GaAl3Ag6Sr2 [P-6m2] by DFT-r2SCAN (remark: doubtful) -> density of states within about 0.4 eV of the Fermi level 0.408 states/eV per atom
LaMn2Al2C [P4/mmm] by DFT-PBEsol -> density of states within about 0.4 eV of the Fermi level 0.589 states/eV per atom, spin polarisation near the Fermi level -16.06 %, largest spin moment on one atom 0.895 μB
Ta3Te2 [I4/mmm] by HSE06+D3(BJ) -> density of states within about 0.4 eV of the Fermi level 0.440 states/eV per atom
Ta3C2As [P63/mmc] by DFT-PBEsol -> density of states within about 0.4 eV of the Fermi level 0.426 states/eV per atom, shear modulus (Hill average) 146.7 GPa, Young's modulus (Hill average) 370.4 GPa, elastic constant C11 418.0 GPa, elastic constant C12 125.6 GPa, elastic constant C13 212.6 GPa
Zn2Pd4TiTa [Cmmm] by optPBE-vdW -> density of states within about 0.4 eV of the Fermi level 0.767 states/eV per atom, spin polarisation near the Fermi level 12.97 %, largest spin moment on one atom 0.354 μB
Ni4Mo [I4/m] by DFT-r2SCAN -> density of states within about 0.4 eV of the Fermi level 1.024 states/eV per atom, highest zone-centre vibration of the computed cell 275.1 cm⁻¹
CoV5 [P2/m] by DFT (LDA) -> density of states within about 0.4 eV of the Fermi level 1.164 states/eV per atom
Ag2Ta [Cmcm] by DFT-PBEsol -> density of states within about 0.4 eV of the Fermi level 0.650 states/eV per atom, shear modulus (Hill average) 49.31 GPa, Young's modulus (Hill average) 134.3 GPa, highest zone-centre vibration of the computed cell 184.9 cm⁻¹, Poisson's ratio (Hill average) 0.362, longitudinal speed of sound in a polycrystal 4.176 km/s
Pt5S3Se5Te2 [P3m1], -1% (0001) biaxial strain by rVV10 -> density of states within about 0.4 eV of the Fermi level 0.311 states/eV per atom, energy relative to the unstrained cell 1.959 meV/atom, mean in-plane stress, positive in tension -1.500 GPa
Nb4S3Se5 [P3m1], -1.2% uniaxial strain along [1-100] by r2SCAN+rVV10 -> density of states within about 0.4 eV of the Fermi level 0.699 states/eV per atom
Ge6SiC [Pm] by optB88-vdW -> density of states within about 0.4 eV of the Fermi level 0.146 states/eV per atom
MgAlB4 [P6/mmm], 2 + 2 superlattice by DFT-r2SCAN -> density of states within about 0.4 eV of the Fermi level 0.109 states/eV per atom
Cd5SnSe5Te [P3m1], in the SnGe5Se5Te lattice by OFR2 -> density of states within about 0.4 eV of the Fermi level 0.146 states/eV per atom
Ti2O3 [C2/m] by DFT-r2SCAN -> density of states within about 0.4 eV of the Fermi level 0.511 states/eV per atom
Al2CoMn2Fe [I4/mmm] by PBEsol+SOC -> density of states within about 0.4 eV of the Fermi level 1.011 states/eV per atom, largest spin moment on one atom 2.690 μB, largest orbital moment on one atom, in size 0.080 μB
Pt6Co2FeHf3 [C2/m] by DFT-HSE06 -> density of states within about 0.4 eV of the Fermi level 0.323 states/eV per atom, spin polarisation near the Fermi level 2.03 %, largest spin moment on one atom 3.174 μB
Hf5S2Se6Te2 [P3m1] by optB88-vdW -> density of states within about 0.4 eV of the Fermi level 0.210 states/eV per atom
CuTi2SbP2 [Pmm2] by DFT-HSE06 -> density of states within about 0.4 eV of the Fermi level 0.379 states/eV per atom, energy of mixing from CuTi2Sb3 and CuTi2P3 in the P-4m2 structure 98.23 meV/atom
AlRhIrTa [R3m] by N12 -> density of states within about 0.4 eV of the Fermi level 0.895 states/eV per atom
BiCoMgK3O6 [C2] by DFT-PBEsol -> density of states within about 0.4 eV of the Fermi level 0.314 states/eV per atom, spin polarisation near the Fermi level -58.02 %, highest zone-centre vibration of the computed cell 487.9 cm⁻¹, largest spin moment on one atom 2.639 μB, energy of mixing from K3Mg2BiO6 and K3Co2BiO6 in the C2/m structure -1.929 meV/atom
CoAl2Cu [P4/mmm] by HISS -> density of states within about 0.4 eV of the Fermi level 0.183 states/eV per atom, spin polarisation near the Fermi level -15.45 %, largest spin moment on one atom 1.323 μB
In2CdZnMg2 [P-4m2] by DFT (LDA) -> density of states within about 0.4 eV of the Fermi level 0.352 states/eV per atom
NiSbAs [P21/c] by DFT-PBEsol -> density of states within about 0.4 eV of the Fermi level 0.403 states/eV per atom, shear modulus (Hill average) 48.85 GPa, Young's modulus (Hill average) 128.2 GPa, Poisson's ratio (Hill average) 0.312, longitudinal speed of sound in a polycrystal 4.806 km/s, transverse speed of sound in a polycrystal 2.511 km/s
NiAs-type CoS [P63/mmc] by PBEsol+SOC -> density of states within about 0.4 eV of the Fermi level 0.838 states/eV per atom
CoMnB [Ima2] by AM05 -> density of states within about 0.4 eV of the Fermi level 0.985 states/eV per atom, spin polarisation near the Fermi level 22.89 %, largest spin moment on one atom 1.534 μB
InRh2Fe [R-3m], +2% (0001) biaxial strain, out-of-plane dimension fixed by DFT-r2SCAN (remark: not the ground state) -> density of states within about 0.4 eV of the Fermi level 0.616 states/eV per atom, highest zone-centre vibration of the computed cell 199.3 cm⁻¹, largest spin moment on one atom 3.586 μB, energy relative to the unstrained cell 15.61 meV/atom, mean in-plane stress, positive in tension 7.926 GPa
HgZn2Te3 [I212121] by DFT (LDA) -> density of states within about 0.4 eV of the Fermi level 0.051 states/eV per atom
FeHfS2 [P-31m] by AM05 (remark: not the ground state) -> density of states within about 0.4 eV of the Fermi level 0.790 states/eV per atom, spin polarisation near the Fermi level -41.40 %, largest spin moment on one atom 2.757 μB
Ti2ZrSnS8 [Cm] by DFT (LDA) -> density of states within about 0.4 eV of the Fermi level 0.185 states/eV per atom
Au3Ga3S3Te2Se [P31m] by HSE06+D3(BJ) -> density of states within about 0.4 eV of the Fermi level 0.295 states/eV per atom
Al9WNbHf [Fmm2] by HSEsol -> density of states within about 0.4 eV of the Fermi level 0.140 states/eV per atom
AgCaF4 [I4/mcm] by SCAN+rVV10 -> density of states within about 0.4 eV of the Fermi level 0.442 states/eV per atom